{"compound": "gas-phase dissociative electron attachment e⁻ + AsMe2Ph → AsMePh⁻ + CH3", "method": "PBE0-D3(BJ)//ωB97X-D3(BJ)", "remark": "not checked against measurements", "thermodynamic threshold energy at 0 K [eV]": 1.42}
{"compound": "electron-impact ion-pair formation from gas-phase IrClBr2 giving IrBr2⁺ and Cl⁻", "method": "CCSD(T)//ωB97X-D3(BJ)", "remark": "not checked against measurements; a ground state's spin is unsure", "thermodynamic threshold energy at 0 K [eV]": 8.63}
{"compound": "gas-phase dissociative attachment (e + Cr(OH) → OH + Cr⁻)", "method": "ωB97M-V//ωB97X-D3(BJ)", "remark": "not checked against measurements", "thermodynamic threshold energy at 0 K [eV]": 3.09}
{"compound": "gas-phase dissociative electron attachment e⁻ + SiH3(iBu) → SiH3⁻ + iBu", "method": "r2SCAN-D4//ωB97X-D3(BJ)", "remark": "not checked against measurements", "thermodynamic threshold energy at 0 K [eV]": 2.00}
{"compound": "gas-phase dissociative electron attachment e⁻ + tBuCHO → (CH3)3CCO + H⁻", "system": "parent molecule: 2,2-dimethylpropanal", "method": "PBE0-D3(BJ)//ωB97X-D3(BJ)", "remark": "not checked against measurements", "thermodynamic threshold energy at 0 K [eV]": 3.07}
{"compound": "NH2⁻ formation from WF(NH2) by gas-phase DEA with loss of neutral WF", "method": "PBE0-D3(BJ)//ωB97X-D3(BJ)", "remark": "not checked against measurements; a ground state's spin is unsure", "thermodynamic threshold energy at 0 K [eV]": 3.63}
{"compound": "electron-impact ion-pair formation from gas-phase TaCl2I giving TaCl2⁺ and I⁻", "method": "ωB97M-V//ωB97X-D3(BJ)", "remark": "not checked against measurements; a ground state's spin is unsure", "thermodynamic threshold energy at 0 K [eV]": 8.07}
{"compound": "the gas-phase ion-pair formation e⁻ + AlCl2(NC4H8) → AlCl2⁻ + NC4H8⁺ (rearranged) + e⁻", "system": "ligand: pyrrolidino", "method": "ωB97M-V//ωB97X-D3(BJ)", "remark": "not checked against measurements", "thermodynamic threshold energy at 0 K [eV]": 6.77}